r2SCAN meta-GGA predicts that hexagonal GaHf₄C₂S [P6̄m2] has an average net Bader charge per Hf atom of 1.76 e, an average net Bader charge per Ga atom of -1.09 e, an average net Bader charge per C atom of -2.28 e and an average net Bader charge per S atom of -1.42 e.

r2SCAN meta-GGA predicts that tetragonal BiIn₂Pd₈ [P4/mmm] has an average net Bader charge per Pd atom of -0.28 e, an average net Bader charge per In atom of 0.85 e and an average net Bader charge per Bi atom of 0.54 e.

r2SCAN meta-GGA gives cubic Co₁₆Ta₆Si₇ [Fm3̄m] an average net Bader charge per Ta atom of 1.26 e, an average net Bader charge per Co atom of -0.54 e and an average net Bader charge per Si atom of 0.14 e.

r2SCAN meta-GGA gives monoclinic GaCoY₄ [C2/c] an average net Bader charge per Y atom of 1.17 e, an average net Bader charge per Co atom of -2.30 e and an average net Bader charge per Ga atom of -2.38 e.

r2SCAN meta-GGA predicts that cubic VTi₃ [Fm3̄m] has an average net Bader charge per Ti atom of 0.36 e and an average net Bader charge per V atom of -1.08 e.

r2SCAN meta-GGA gives orthorhombic Zn₅Rh₆Ta [Cmmm] an average net Bader charge per Ta atom of 1.60 e, an average net Bader charge per Rh atom of -0.62 e and an average net Bader charge per Zn atom of 0.43 e.

r²SCAN+U gives hexagonal NiCaO₃ [P6₃mc] an average net Bader charge per Ca atom of 1.66 e, an average net Bader charge per Ni atom of 1.48 e and an average net Bader charge per O atom of -1.05 e.

r2SCAN meta-GGA predicts that Y6AuP2Se3 [C2/m] has an average net Bader charge per Y atom of 1.79 e, an average net Bader charge per Au atom of -2.08 e, an average net Bader charge per P atom of -2.03 e and an average net Bader charge per Se atom of -1.52 e.

r²SCAN+rVV10 gives monoclinic GaBeKCl₄ [P2₁/m] an average net Bader charge per K atom of 0.86 e, an average net Bader charge per Be atom of 1.72 e, an average net Bader charge per Ga atom of 0.77 e and an average net Bader charge per Cl atom of -0.84 e.

r2SCAN meta-GGA predicts that orthorhombic CoY₂As [Amm2] has an average net Bader charge per Y atom of 1.56 e, an average net Bader charge per Co atom of -1.36 e and an average net Bader charge per As atom of -1.77 e.

r2SCAN meta-GGA gives tetragonal ZnAu₄Ac₂Si₃ [P4̄m2] an average net Bader charge per Ac atom of 1.79 e, an average net Bader charge per Au atom of -1.11 e, an average net Bader charge per Zn atom of 0.29 e and an average net Bader charge per Si atom of 0.18 e.

r2SCAN meta-GGA predicts that hexagonal Zn₄MgSc [P6/mmm] has an average net Bader charge per Sc atom of 1.46 e, an average net Bader charge per Mg atom of 1.55 e and an average net Bader charge per Zn atom of -0.75 e.